Relaxed structures from a DFT study of interstitial C near the interface of SiO2 on 4H-SiC(11-20)

They can include metastable forms and reference structures, such as a clean host or a free molecule. Learned potentials proposed many of the starting structures, and made any amorphous part.

A periodic cell (C81H4O57Si106), relaxed in r2SCAN:
248
Lattice="10.6618 0 0 0 10.0772 0 0.455 0.5969 26.1351" pbc="T T T"
C 8.104 2.104 0.524
Si 2.813 0.15 0.633
C 2.833 2.068 0.586
C 6.431 9.507 0.637
Si 8.13 0.203 0.718
Si 4.574 5.175 0.716
C 4.564 7.067 0.684
C 10.057 7.217 0.728
Si 6.355 7.612 0.673
Si 1.028 2.629 0.781
Si 6.334 2.716 0.769
C 0.943 4.525 0.778
C 6.343 4.588 0.814
Si 9.93 5.346 0.777
C 1.095 9.508 0.763
Si 1.182 7.664 0.889
Si 9.028 2.725 2.135
Si 5.458 0.143 2.172
Si 0.135 0.169 2.228
Si 3.704 2.662 2.186
C 3.691 4.545 2.24
C 7.282 7.1 2.227
Si 9.057 7.766 2.229
C 3.684 9.61 2.204
C 9.025 9.653 2.232
C 5.468 2.032 2.261
C 0.128 2.053 2.273
C 9.036 4.616 2.264
Si 1.919 5.158 2.288
Si 7.257 5.217 2.307
Si 3.728 7.706 2.263
C 1.99 7.029 2.375
C 2.801 2.057 3.743
C 8.141 2.086 3.721
C 6.367 9.612 3.732
Si 2.809 0.165 3.752
Si 8.137 0.192 3.76
Si 1.02 2.679 3.8
Si 6.359 2.679 3.783
C 1.025 4.56 3.819
C 6.358 4.569 3.813
Si 4.586 5.195 3.782
Si 9.918 5.21 3.803
C 4.621 7.095 3.784
C 9.925 7.112 3.782
Si 1.044 7.717 3.825
Si 6.389 7.728 3.768
C 1.037 9.607 3.767
Si 0.142 0.168 5.31
Si 5.473 0.166 5.288
C 0.136 2.059 5.33
C 5.472 2.059 5.317
Si 3.693 2.682 5.293
Si 9.025 2.693 5.292
C 3.696 4.572 5.319
C 9.027 4.58 5.331
Si 1.922 5.203 5.339
Si 7.251 5.207 5.336
C 7.263 7.103 5.313
Si 3.709 7.723 5.313
Si 9.033 7.734 5.315
C 3.698 9.612 5.295
C 9.023 9.625 5.301
C 1.931 7.098 5.35
Si 2.807 0.17 6.837
Si 8.137 0.175 6.84
C 2.804 2.064 6.835
C 8.134 2.069 6.839
C 4.595 7.102 6.846
Si 6.369 7.729 6.844
C 6.361 9.617 6.834
Si 1.026 2.688 6.864
Si 6.357 2.689 6.856
C 1.032 4.577 6.873
C 6.362 4.577 6.868
Si 4.588 5.207 6.855
Si 9.919 5.212 6.862
C 9.923 7.108 6.854
Si 1.038 7.729 6.869
C 1.03 9.618 6.851
C 5.468 2.067 8.396
C 10.796 2.07 8.406
Si 3.69 2.69 8.376
Si 9.021 2.695 8.386
C 3.698 4.578 8.393
C 9.03 4.583 8.395
Si 1.924 5.212 8.406
Si 7.254 5.213 8.398
C 1.928 7.107 8.401
C 7.259 7.108 8.382
Si 3.704 7.729 8.377
Si 9.033 7.734 8.388
C 3.694 9.617 8.376
C 9.023 9.623 8.381
Si 5.47 10.25 8.377
Si 10.799 10.254 8.389
C 2.796 2.065 9.905
C 8.128 2.073 9.928
Si 1.021 2.697 9.949
Si 6.352 2.694 9.94
C 1.037 4.584 9.947
C 6.368 4.582 9.939
Si 4.592 5.21 9.929
Si 9.924 5.216 9.926
C 4.6 7.104 9.901
C 9.93 7.111 9.923
Si 1.04 7.737 9.932
Si 6.374 7.734 9.914
C 1.022 9.629 9.93
C 6.355 9.624 9.918
Si 2.8 10.25 9.913
Si 8.132 10.254 9.918
Si 3.677 2.69 11.436
C 7.288 7.113 11.443
Si 3.712 7.722 11.428
C 3.687 9.612 11.449
C 5.453 2.075 11.485
C 10.78 2.091 11.51
Si 9.01 2.701 11.467
C 3.703 4.572 11.466
C 9.041 4.589 11.463
Si 1.936 5.221 11.482
Si 7.263 5.216 11.47
C 1.936 7.114 11.461
Si 9.058 7.745 11.461
C 9.016 9.632 11.454
Si 5.452 10.26 11.455
Si 10.791 10.269 11.469
C 2.743 2.049 12.915
C 4.657 7.045 12.899
C 8.092 2.06 13.005
Si 6.337 2.699 13.044
C 6.383 4.581 13.028
Si 4.602 5.168 13.012
Si 9.952 5.243 12.98
C 9.959 7.126 13.009
Si 6.392 7.748 12.952
Si 1.078 7.758 13.009
C 1.007 9.634 13.004
C 6.316 9.639 12.986
Si 2.776 10.248 12.978
Si 8.09 10.239 12.986
Si 1.026 2.741 13.056
C 1.086 4.638 13.057
Si 3.572 2.605 14.443
Si 3.866 7.697 14.392
Si 8.982 2.746 14.456
C 9.036 4.626 14.494
Si 7.281 5.309 14.513
C 2.082 7.232 14.533
C 7.265 7.169 14.501
Si 9.024 7.717 14.533
C 3.739 9.541 14.459
C 8.991 9.572 14.466
Si 10.696 10.245 14.493
C 5.362 2.051 14.572
C 10.729 2.061 14.573
C 3.726 4.511 14.598
Si 1.997 5.346 14.608
Si 5.464 10.232 14.579
H 8.504 9.954 15.371
H 2.875 2.093 15.637
O 4.753 7.277 15.735
O 0.968 5.094 15.842
O 3.072 9.53 15.779
O 6.202 9.47 15.841
O 5.477 2.701 15.888
O 6.419 5.021 15.876
Si 10.018 5.334 15.927
O 9.706 6.947 15.865
Si 1.797 8.472 15.922
O 0.565 9.516 15.852
O 8.489 2.341 15.989
O 0.375 2.457 15.972
Si 4.976 4.287 16.014
Si 6.296 7.82 15.967
Si 9.737 2.815 16.948
O 9.621 4.435 17.229
O 1.697 7.745 17.348
O 4.304 4.585 17.44
O 6.961 7.449 17.402
O 9.822 2.085 18.354
Si 1.303 7.99 18.875
Si 6.95 8.009 18.934
Si 4.379 4.322 19.029
O 5.407 8.488 19.081
O 8.173 9.082 19.076
O 10.874 9.155 19.092
O 3.85 2.841 19.352
O 5.92 4.451 19.481
O 0.433 6.701 19.491
O 3.812 10.384 19.576
O 2.688 8.098 19.679
O 3.481 5.417 19.802
Si 9.314 2.23 19.883
O 7.778 2.682 19.895
Si 4.103 8.858 19.951
Si 9.511 9.356 19.97
O 7.261 7.005 20.151
Si 3.285 1.647 20.258
O 1.67 1.71 20.333
O 9.423 0.774 20.528
Si 6.816 3.737 20.623
C 0.621 6.077 20.627
O 10.258 3.191 20.77
Si 2.41 5.557 21.039
O 9.649 8.5 21.328
Si 1.033 2.776 21.381
O 7.721 4.815 21.389
O 2.037 4.038 21.49
O 4.425 8.558 21.498
Si 7.238 6.323 21.617
O 5.844 3.095 21.713
O 3.732 1.655 21.809
O 5.726 6.365 22.198
O 3.113 6.359 22.269
Si 4.43 7.278 22.489
Si 4.999 2.128 22.668
O 8.193 6.973 22.742
Si 9.012 8.36 22.804
O 0.963 2.13 22.875
O 5.878 0.844 23.032
O 7.979 9.539 23.169
O 8.053 2.005 23.933
O 10.185 8.315 23.928
Si 7.187 0.628 23.95
O 4.54 2.893 24.007
O 4.497 7.859 23.984
O 10.043 3.729 24.056
Si 0.842 3.054 24.197
O 2.208 3.948 24.351
O 7.595 4.548 24.437
Si 8.636 3.28 24.743
Si 3.644 3.638 25.112
Si 3.987 8.344 25.419
Si 10.323 8.98 25.391
O 6.479 10.458 25.413
O 4.315 5.073 25.53
Si 7.778 5.782 25.504
O 7.459 7.407 25.474
O 0.989 9.952 25.532
O 3.887 9.982 25.497
O 9.161 10.106 25.528
O 0.737 2.423 25.686
H 6.015 2.875 25.742
O 9.389 5.639 25.675
O 2.492 7.736 25.712
H 1.927 5.512 26.041

A periodic cell (C81H4O57Si106), relaxed in r2SCAN:
248
Lattice="10.6618 0 0 0 10.0772 0 0.455 0.5969 26.1351" pbc="T T T"
C 8.103 2.14 0.53
Si 2.809 0.176 0.619
C 2.828 2.1 0.583
C 6.417 9.543 0.629
Si 8.116 0.241 0.734
Si 4.574 5.212 0.721
C 4.553 7.1 0.657
Si 6.344 7.645 0.661
Si 1.022 2.653 0.768
Si 6.33 2.749 0.773
C 0.935 4.55 0.783
C 6.338 4.619 0.822
Si 9.925 5.374 0.802
C 10.063 7.239 0.798
C 1.093 9.533 0.769
Si 1.187 7.689 0.905
Si 9.023 2.751 2.143
Si 0.13 0.192 2.232
Si 5.449 0.17 2.17
Si 3.7 2.688 2.184
C 3.689 4.572 2.24
C 7.274 7.129 2.222
C 3.678 9.637 2.196
C 9.017 9.68 2.242
C 0.122 2.076 2.262
C 5.463 2.058 2.259
C 9.029 4.639 2.278
Si 1.917 5.181 2.291
Si 7.253 5.245 2.313
Si 3.726 7.733 2.251
Si 9.05 7.792 2.262
C 1.994 7.05 2.383
Si 2.804 0.186 3.748
C 2.796 2.078 3.738
C 8.135 2.107 3.724
C 6.36 9.635 3.729
Si 8.13 0.216 3.768
Si 1.015 2.699 3.794
Si 6.354 2.702 3.784
C 1.02 4.58 3.819
C 6.352 4.591 3.815
Si 4.582 5.218 3.782
Si 9.914 5.232 3.814
C 4.618 7.118 3.775
C 9.92 7.133 3.802
Si 1.041 7.737 3.829
Si 6.383 7.751 3.767
C 1.031 9.627 3.769
Si 0.137 0.186 5.311
Si 5.467 0.185 5.286
C 0.131 2.076 5.325
C 5.466 2.077 5.315
Si 3.688 2.701 5.29
Si 9.02 2.711 5.294
C 3.692 4.591 5.316
C 9.022 4.597 5.334
Si 1.918 5.22 5.339
Si 7.247 5.226 5.337
C 1.928 7.116 5.35
C 7.259 7.122 5.31
Si 3.705 7.741 5.307
Si 9.028 7.752 5.326
C 3.692 9.63 5.29
C 9.017 9.643 5.305
Si 2.802 0.184 6.834
Si 8.131 0.19 6.843
C 2.799 2.078 6.83
C 8.129 2.083 6.837
C 4.591 7.117 6.838
Si 6.364 7.744 6.842
C 1.025 9.632 6.85
C 6.356 9.632 6.831
Si 1.022 2.703 6.861
Si 6.353 2.703 6.854
C 1.027 4.591 6.87
C 6.358 4.592 6.865
Si 4.584 5.222 6.852
Si 9.915 5.226 6.863
C 9.92 7.122 6.858
Si 1.034 7.744 6.869
C 5.463 2.078 8.391
C 10.792 2.08 8.402
Si 3.685 2.7 8.372
Si 9.017 2.705 8.383
C 3.695 4.589 8.386
C 9.026 4.593 8.391
Si 1.921 5.222 8.401
Si 7.251 5.224 8.394
C 1.925 7.118 8.395
C 7.256 7.119 8.376
Si 3.7 7.74 8.371
Si 9.03 7.745 8.388
C 3.689 9.628 8.372
C 9.018 9.634 8.38
Si 5.465 10.261 8.375
Si 10.795 10.264 8.389
C 2.792 2.072 9.9
C 8.124 2.08 9.921
Si 1.018 2.703 9.947
Si 6.348 2.701 9.935
C 1.034 4.59 9.939
C 6.365 4.59 9.931
Si 4.59 5.217 9.921
Si 9.922 5.223 9.92
C 4.597 7.111 9.891
C 9.928 7.118 9.918
Si 1.037 7.744 9.925
Si 6.371 7.742 9.909
C 1.018 9.636 9.929
C 6.351 9.631 9.914
Si 2.796 10.257 9.911
Si 8.128 10.262 9.917
Si 3.673 2.693 11.431
C 1.934 7.116 11.448
C 7.287 7.117 11.434
Si 3.709 7.725 11.417
C 3.683 9.616 11.446
C 5.449 2.079 11.478
C 10.777 2.093 11.508
Si 9.008 2.705 11.459
C 3.701 4.574 11.455
C 9.039 4.592 11.452
Si 1.935 5.222 11.472
Si 7.263 5.22 11.46
Si 9.056 7.749 11.455
C 9.012 9.635 11.452
Si 5.448 10.264 11.451
Si 10.787 10.272 11.472
C 2.74 2.047 12.909
C 4.659 7.046 12.881
Si 6.391 7.751 12.942
C 8.089 2.06 12.99
Si 6.336 2.7 13.035
C 1.085 4.632 13.042
C 6.384 4.582 13.014
Si 4.604 5.17 12.997
Si 9.955 5.244 12.966
C 9.957 7.127 12.998
Si 1.076 7.756 12.995
C 1.003 9.632 13.006
C 6.313 9.642 12.981
Si 2.77 10.245 12.979
Si 8.091 10.241 12.985
Si 1.023 2.736 13.059
Si 3.572 2.604 14.435
Si 8.98 2.744 14.436
Si 3.86 7.691 14.37
C 9.043 4.624 14.473
Si 7.291 5.311 14.49
C 2.083 7.213 14.495
C 7.265 7.17 14.489
Si 9.024 7.717 14.524
C 3.729 9.533 14.46
C 8.992 9.572 14.468
Si 10.706 10.222 14.518
C 5.36 2.049 14.562
C 10.725 2.045 14.588
C 3.73 4.508 14.581
Si 1.998 5.337 14.588
Si 5.454 10.231 14.572
H 8.499 9.948 15.373
H 2.873 2.093 15.629
O 4.749 7.264 15.709
O 0.965 5.07 15.815
O 3.062 9.49 15.781
O 6.196 9.468 15.83
O 5.472 2.703 15.876
O 6.438 5.016 15.853
Si 10.021 5.332 15.908
O 9.702 6.941 15.851
Si 6.281 7.819 15.949
Si 1.803 8.397 15.926
O 0.568 9.447 15.863
O 0.337 2.447 15.995
O 8.447 2.36 15.958
Si 4.99 4.296 15.982
Si 9.679 2.83 16.934
O 9.603 4.449 17.215
O 1.763 7.521 17.268
O 4.351 4.626 17.414
O 6.894 7.461 17.409
O 9.668 2.094 18.334
O 8.629 8.832 18.845
Si 1.797 7.809 18.855
Si 7.164 8.124 18.869
Si 4.541 4.286 18.973
O 0.692 8.994 19.037
O 3.37 8.054 19.15
O 5.895 9.096 19.143
O 3.973 2.825 19.275
O 6.109 4.314 19.345
O 3.724 10.446 19.627
O 1.425 6.526 19.783
Si 4.435 9.042 19.84
Si 9.922 9.203 19.772
Si 9.29 2.1 19.899
O 3.744 5.335 19.876
O 7.219 7.092 20.103
Si 3.291 1.756 20.244
O 1.697 1.993 20.25
O 7.741 2.436 20.153
O 9.649 0.609 20.363
Si 6.865 3.696 20.637
O 10.138 3.167 20.756
Si 2.459 5.733 20.767
Si 0.98 2.991 21.3
O 1.702 4.434 21.347
O 7.744 4.87 21.296
O 4.608 8.648 21.395
Si 7.191 6.361 21.544
C 10.231 8.526 21.5
O 3.71 1.814 21.801
O 5.805 3.267 21.754
O 0.753 8.404 21.794
O 3.05 6.587 22.012
O 5.694 6.389 22.161
Si 4.419 7.375 22.376
O 8.186 7.025 22.624
Si 4.993 2.232 22.668
O 1.024 2.331 22.788
Si 9.009 8.377 22.928
O 5.894 0.947 22.992
O 7.964 9.575 23.191
Si 7.175 0.692 23.944
O 8.077 2.045 23.935
O 4.409 7.901 23.903
O 4.537 2.926 24.04
O 10.044 3.793 24.055
O 10.043 8.172 24.149
Si 0.864 3.157 24.166
O 2.227 4.049 24.343
O 7.602 4.587 24.438
Si 8.648 3.323 24.753
Si 3.64 3.691 25.125
Si 3.96 8.363 25.374
O 6.467 10.514 25.405
O 4.323 5.118 25.534
Si 7.772 5.811 25.518
O 7.44 7.432 25.459
Si 10.294 8.989 25.492
O 0.967 9.959 25.548
O 3.869 10.003 25.477
O 0.767 2.467 25.634
O 9.159 10.146 25.556
H 6.017 2.915 25.741
O 9.38 5.673 25.701
O 2.476 7.755 25.717
H 1.911 5.548 26.046

A periodic cell (C81H4O57Si106), relaxed in r2SCAN:
248
Lattice="10.6618 0 0 0 10.0772 0 0.455 0.5969 26.1351" pbc="T T T"
C 8.123 2.143 0.496
Si 2.805 0.217 0.614
C 2.843 2.134 0.568
Si 8.127 0.249 0.7
Si 1.028 2.723 0.693
Si 4.608 5.241 0.739
C 4.583 7.127 0.683
C 10.059 7.266 0.7
Si 6.378 7.648 0.671
C 6.43 9.543 0.651
C 1.084 9.567 0.733
Si 6.358 2.754 0.774
C 0.977 4.611 0.769
C 6.37 4.627 0.824
Si 9.951 5.393 0.761
Si 1.186 7.721 0.865
Si 9.046 2.766 2.108
Si 0.139 0.224 2.205
Si 5.46 0.186 2.176
C 0.148 2.108 2.212
Si 3.714 2.712 2.178
C 3.711 4.598 2.247
C 7.297 7.138 2.227
Si 9.068 7.812 2.216
C 3.682 9.666 2.193
C 9.029 9.699 2.216
C 5.479 2.075 2.262
C 9.057 4.66 2.252
Si 1.939 5.219 2.28
Si 7.28 5.257 2.312
Si 3.737 7.764 2.257
C 1.998 7.09 2.358
Si 2.813 0.211 3.745
C 2.811 2.102 3.734
C 8.156 2.127 3.707
C 6.373 9.652 3.733
Si 8.145 0.233 3.75
Si 1.03 2.723 3.766
Si 6.371 2.719 3.782
C 1.04 4.605 3.807
C 6.371 4.609 3.815
Si 4.599 5.239 3.786
Si 9.933 5.252 3.794
C 4.628 7.14 3.78
C 9.935 7.155 3.771
Si 1.053 7.766 3.814
Si 6.399 7.769 3.765
C 1.039 9.656 3.754
Si 0.149 0.208 5.301
Si 5.481 0.203 5.289
C 0.147 2.099 5.309
C 5.482 2.096 5.317
Si 3.701 2.72 5.289
Si 9.036 2.73 5.283
C 3.706 4.611 5.32
C 9.039 4.618 5.325
Si 1.93 5.24 5.333
Si 7.262 5.244 5.337
C 1.937 7.138 5.343
C 7.271 7.14 5.311
Si 3.715 7.762 5.309
Si 9.041 7.771 5.309
C 3.703 9.651 5.292
C 9.029 9.662 5.296
Si 2.814 0.202 6.836
Si 8.144 0.207 6.84
C 2.812 2.097 6.833
C 8.145 2.101 6.837
C 4.599 7.135 6.844
Si 6.375 7.761 6.844
C 6.367 9.649 6.837
C 1.034 9.652 6.848
Si 1.034 2.721 6.854
Si 6.366 2.72 6.858
C 1.039 4.609 6.87
C 6.37 4.609 6.87
Si 4.595 5.239 6.857
Si 9.926 5.243 6.86
C 9.928 7.141 6.852
Si 1.043 7.762 6.866
Si 5.476 0.199 8.382
Si 10.806 0.203 8.392
C 5.476 2.094 8.401
C 10.805 2.097 8.403
Si 3.697 2.716 8.378
Si 9.029 2.721 8.39
C 3.704 4.604 8.395
C 9.036 4.609 8.397
Si 1.928 5.238 8.406
Si 7.26 5.239 8.401
C 1.931 7.135 8.402
C 7.263 7.134 8.383
Si 3.708 7.755 8.376
Si 9.038 7.761 8.389
C 3.699 9.644 8.379
C 9.028 9.65 8.385
C 2.804 2.086 9.909
C 8.136 2.094 9.94
Si 6.359 2.714 9.95
C 1.041 4.605 9.949
C 6.372 4.603 9.943
Si 4.595 5.231 9.933
Si 9.928 5.236 9.931
C 4.601 7.125 9.901
C 9.932 7.133 9.927
Si 1.042 7.758 9.937
Si 6.377 7.755 9.915
C 6.359 9.645 9.926
C 1.026 9.65 9.939
Si 2.806 10.27 9.92
Si 8.137 10.275 9.926
Si 1.028 2.717 9.951
Si 3.685 2.704 11.444
C 7.288 7.128 11.443
Si 3.712 7.737 11.427
C 5.464 2.09 11.501
C 10.787 2.106 11.517
Si 9.017 2.717 11.487
C 3.706 4.586 11.473
C 9.044 4.604 11.471
Si 1.937 5.235 11.487
Si 7.265 5.23 11.475
C 1.935 7.13 11.471
Si 9.058 7.76 11.466
C 3.691 9.627 11.461
C 9.019 9.649 11.468
Si 5.458 10.276 11.467
Si 10.795 10.284 11.486
C 2.752 2.057 12.921
C 4.654 7.055 12.895
C 8.107 2.073 13.045
C 6.385 4.588 13.032
Si 4.604 5.176 13.021
Si 9.951 5.251 12.991
C 9.954 7.136 13.018
Si 1.074 7.768 13.026
Si 6.39 7.757 12.95
C 1.008 9.644 13.028
C 6.322 9.65 13.003
Si 2.777 10.256 12.995
Si 8.101 10.253 13.007
Si 1.034 2.745 13.063
Si 6.346 2.708 13.07
C 1.086 4.644 13.063
Si 3.846 7.701 14.377
Si 3.575 2.605 14.454
Si 9.007 2.746 14.51
C 9.041 4.631 14.514
Si 7.279 5.304 14.518
C 2.074 7.232 14.548
C 7.261 7.164 14.493
Si 9.016 7.73 14.537
C 3.734 9.544 14.482
C 9.002 9.584 14.492
Si 10.722 10.232 14.547
C 5.365 2.052 14.604
C 10.761 2.061 14.603
C 3.724 4.511 14.614
Si 2 5.349 14.609
Si 5.464 10.228 14.601
H 8.503 9.957 15.394
H 2.876 2.081 15.64
O 4.721 7.248 15.71
O 0.968 5.121 15.844
O 3.082 9.51 15.811
O 5.444 2.694 15.934
O 6.406 4.996 15.87
Si 10.022 5.372 15.932
O 9.698 6.976 15.873
Si 6.258 7.781 15.937
O 6.193 9.434 15.856
O 0.583 9.467 15.903
O 0.451 2.499 15.979
Si 4.954 4.29 16.045
Si 1.826 8.424 15.999
O 8.575 2.357 16.078
Si 9.849 2.883 16.983
O 9.651 4.494 17.249
O 6.84 7.27 17.354
O 1.823 7.658 17.425
O 4.283 4.612 17.484
O 10.08 2.255 18.433
Si 7.058 7.715 18.886
Si 4.253 4.191 19.044
Si 1.76 7.982 19.013
O 8.667 7.847 19.094
O 5.985 8.924 19.079
O 3.441 2.801 19.199
O 0.483 8.964 19.201
O 8.815 10.282 19.315
O 3.242 8.527 19.369
O 5.783 4.075 19.512
Si 9.147 1.729 19.634
O 7.816 2.58 19.768
Si 9.628 8.96 19.756
O 4.468 0.606 20.027
O 3.503 5.235 20.023
O 1.442 6.74 20.028
Si 4.641 9.096 19.962
O 6.647 6.725 20.081
Si 3.372 1.7 20.368
O 1.85 1.131 20.539
Si 6.888 3.6 20.579
O 9.955 1.749 21.034
O 1.166 3.567 20.971
Si 2.371 5.842 21.019
O 7.769 4.794 21.216
O 4.856 8.491 21.436
O 9.725 8.899 21.369
Si 0.809 1.954 21.454
Si 7.124 6.232 21.554
O 3.71 2.284 21.838
O 6.179 2.968 21.846
C 1.334 4.423 21.925
O 3.114 6.671 22.185
O 5.746 6.215 22.424
O 8.225 7.081 22.372
Si 4.563 7.326 22.509
Si 5.059 2.265 22.733
Si 8.954 8.483 22.73
O 1.069 1.943 23.021
O 5.684 0.83 23.096
O 7.833 9.55 23.16
O 9.965 3.705 23.83
O 7.934 2.012 23.944
Si 0.914 3.336 23.923
O 10.082 8.355 23.901
Si 7.055 0.644 23.958
O 4.542 7.971 23.973
O 4.732 3.04 24.087
O 2.384 4.06 24.249
O 7.606 4.592 24.418
Si 8.635 3.287 24.675
Si 3.722 3.724 25.13
Si 4.006 8.412 25.415
Si 10.295 9.031 25.363
O 6.421 10.458 25.441
O 0.756 2.739 25.503
Si 7.806 5.797 25.512
O 7.486 7.426 25.468
O 0.946 10.032 25.511
O 3.875 10.044 25.485
O 9.122 10.139 25.504
O 4.351 5.171 25.555
O 9.427 5.64 25.65
O 2.506 7.804 25.686
H 6.034 2.911 25.762
H 1.959 5.603 26.032

A periodic cell (C81H4O57Si106, charge +1, net moment 1 μB), relaxed in r2SCAN:
248
Lattice="10.6618 0 0 0 10.0772 0 0.455 0.5969 26.1351" pbc="T T T"
C 8.102 2.103 0.519
Si 2.808 0.146 0.638
C 2.825 2.064 0.592
C 6.427 9.505 0.632
Si 8.126 0.2 0.716
Si 4.57 5.171 0.719
C 4.562 7.063 0.685
C 10.052 7.213 0.726
Si 6.353 7.61 0.673
Si 1.023 2.629 0.799
Si 6.329 2.713 0.772
C 0.94 4.522 0.78
C 6.338 4.585 0.813
Si 9.926 5.342 0.781
C 1.09 9.505 0.762
Si 1.176 7.661 0.894
Si 9.024 2.723 2.142
Si 5.455 0.141 2.173
Si 0.132 0.166 2.232
Si 3.702 2.66 2.194
C 3.688 4.543 2.24
C 7.279 7.098 2.225
Si 9.053 7.764 2.232
C 3.681 9.608 2.203
C 9.022 9.651 2.226
C 5.465 2.029 2.26
C 0.123 2.05 2.282
C 9.032 4.614 2.264
Si 1.917 5.156 2.293
Si 7.253 5.215 2.31
Si 3.725 7.704 2.269
C 1.987 7.026 2.374
C 2.799 2.055 3.745
C 8.138 2.084 3.721
C 6.365 9.611 3.729
Si 2.807 0.163 3.756
Si 8.134 0.191 3.76
Si 1.018 2.678 3.808
Si 6.357 2.678 3.786
C 1.022 4.558 3.821
C 6.355 4.567 3.814
Si 4.584 5.194 3.785
Si 9.916 5.209 3.806
C 4.619 7.093 3.784
C 9.922 7.111 3.78
Si 1.042 7.716 3.828
Si 6.386 7.727 3.77
C 1.034 9.605 3.768
Si 0.14 0.167 5.312
Si 5.472 0.165 5.289
C 0.134 2.058 5.334
C 5.47 2.058 5.318
Si 3.692 2.682 5.296
Si 9.024 2.692 5.295
C 3.694 4.572 5.319
C 9.026 4.579 5.331
Si 1.92 5.202 5.342
Si 7.25 5.207 5.337
C 7.261 7.102 5.311
Si 3.707 7.723 5.315
Si 9.031 7.733 5.316
C 3.697 9.611 5.295
C 9.021 9.624 5.3
C 1.93 7.097 5.35
Si 2.806 0.169 6.837
Si 8.136 0.175 6.841
C 2.803 2.064 6.837
C 8.134 2.068 6.84
C 4.594 7.101 6.845
Si 6.368 7.729 6.844
C 6.36 9.617 6.833
Si 1.026 2.688 6.867
Si 6.357 2.688 6.857
C 1.03 4.576 6.875
C 6.361 4.577 6.868
Si 4.587 5.207 6.856
Si 9.918 5.212 6.863
C 9.922 7.108 6.854
Si 1.036 7.729 6.87
C 1.029 9.617 6.852
C 5.468 2.068 8.397
C 10.796 2.07 8.409
Si 3.69 2.69 8.376
Si 9.022 2.695 8.387
C 3.698 4.578 8.393
C 9.029 4.583 8.396
Si 1.924 5.212 8.406
Si 7.255 5.213 8.398
C 1.928 7.108 8.401
C 7.259 7.108 8.381
Si 3.704 7.729 8.376
Si 9.033 7.735 8.387
C 3.694 9.617 8.375
C 9.023 9.623 8.381
Si 5.47 10.25 8.376
Si 10.799 10.254 8.39
C 2.796 2.066 9.906
C 8.129 2.073 9.93
Si 1.022 2.698 9.95
Si 6.353 2.695 9.939
C 1.037 4.585 9.949
C 6.368 4.583 9.94
Si 4.593 5.211 9.926
Si 9.925 5.217 9.926
C 4.601 7.104 9.901
C 9.931 7.112 9.924
Si 1.04 7.738 9.929
Si 6.375 7.735 9.912
C 1.023 9.629 9.931
C 6.356 9.624 9.918
Si 2.801 10.251 9.91
Si 8.132 10.255 9.916
Si 3.678 2.691 11.434
C 7.29 7.114 11.443
Si 3.714 7.724 11.423
C 3.689 9.613 11.447
C 5.454 2.077 11.487
C 10.781 2.093 11.514
Si 9.011 2.703 11.467
C 3.704 4.573 11.465
C 9.042 4.59 11.465
Si 1.937 5.222 11.479
Si 7.265 5.217 11.469
C 1.938 7.115 11.46
Si 9.059 7.747 11.458
C 9.018 9.634 11.456
Si 5.453 10.262 11.452
Si 10.792 10.271 11.469
C 2.744 2.05 12.916
C 4.662 7.046 12.896
Si 6.396 7.751 12.947
C 8.094 2.062 13.009
Si 6.339 2.701 13.042
C 6.386 4.583 13.031
Si 4.606 5.171 13.004
Si 9.953 5.245 12.977
C 9.961 7.128 13.011
Si 1.078 7.76 12.999
C 1.01 9.636 13.009
C 6.319 9.642 12.986
Si 8.093 10.242 12.983
Si 2.779 10.25 12.971
Si 1.027 2.742 13.057
C 1.087 4.64 13.06
Si 3.572 2.607 14.44
Si 3.875 7.699 14.384
C 3.748 9.544 14.45
Si 8.981 2.747 14.459
C 9.039 4.628 14.498
Si 7.283 5.314 14.512
C 2.088 7.233 14.525
C 7.27 7.173 14.501
Si 9.028 7.722 14.531
C 8.992 9.576 14.468
Si 10.694 10.25 14.493
C 5.362 2.055 14.572
C 10.73 2.064 14.581
C 3.728 4.515 14.595
Si 1.999 5.346 14.602
Si 5.469 10.239 14.573
H 8.502 9.959 15.371
H 2.879 2.103 15.641
O 4.755 7.287 15.74
O 0.975 5.105 15.849
O 3.069 9.544 15.768
O 6.203 9.479 15.844
O 5.485 2.711 15.888
O 6.421 5.035 15.883
Si 10.022 5.338 15.92
O 9.71 6.952 15.873
Si 1.802 8.485 15.877
O 0.561 9.517 15.86
O 8.488 2.353 16
O 0.377 2.458 15.986
Si 4.981 4.295 15.992
Si 6.299 7.831 15.956
Si 9.738 2.826 16.949
O 9.638 4.448 17.242
O 1.726 7.766 17.332
O 4.305 4.593 17.43
O 6.966 7.476 17.405
O 9.808 2.103 18.37
Si 1.341 8.098 18.817
Si 6.942 8.017 18.931
Si 4.408 4.289 18.995
O 5.39 8.463 19.108
O 8.135 9.123 19.122
O 10.824 9.12 19.094
O 3.836 2.835 19.347
O 0.484 6.659 19.436
O 5.934 4.427 19.473
O 3.787 10.375 19.547
O 2.665 8.098 19.701
O 3.496 5.381 19.809
Si 9.321 2.239 19.899
O 7.778 2.654 19.963
Si 4.098 8.867 19.962
Si 9.477 9.37 20.004
O 7.279 6.998 20.132
Si 3.286 1.635 20.254
O 1.669 1.693 20.339
C 0.821 6.026 20.414
O 9.48 0.787 20.559
Si 6.809 3.73 20.647
O 10.28 3.215 20.777
Si 2.53 5.446 21.089
O 9.659 8.468 21.329
Si 1.022 2.717 21.413
O 7.715 4.827 21.387
O 2.023 4.006 21.538
O 4.38 8.59 21.517
Si 7.217 6.334 21.606
O 5.801 3.136 21.727
O 3.739 1.642 21.797
O 5.69 6.383 22.151
O 3.084 6.386 22.251
Si 4.423 7.311 22.503
Si 4.993 2.127 22.681
O 8.176 6.98 22.726
Si 9 8.366 22.819
O 0.956 2.092 22.9
O 5.892 0.853 23.014
O 7.977 9.556 23.139
O 8.056 2.016 23.922
O 10.177 8.309 23.927
Si 7.194 0.64 23.953
O 4.516 2.879 24.011
O 10.045 3.722 24.04
O 4.486 7.852 23.994
Si 0.835 3.039 24.221
O 2.202 3.934 24.342
O 7.599 4.555 24.427
Si 8.635 3.286 24.751
Si 3.634 3.63 25.131
Si 3.98 8.345 25.439
Si 10.316 8.978 25.4
O 6.477 10.455 25.402
O 4.309 5.069 25.525
Si 7.776 5.78 25.513
O 7.457 7.405 25.466
O 0.978 9.954 25.53
O 3.883 9.982 25.494
O 9.148 10.102 25.514
O 0.725 2.42 25.703
H 6.012 2.877 25.739
O 9.389 5.63 25.672
O 2.484 7.736 25.708
H 1.927 5.509 26.044
